Calculated properties

Calculations on GeMn in Pm-3m, cubic with r²SCAN yield a net spin moment of 1.98 μB/atom. When GeMn (B20, P213) is measured, the saturation moment per atom is 0.95 μB (in a saturating field, 5 K, approximate; field-induced technical saturation above about 13 T, helimagnet, magnetization curves).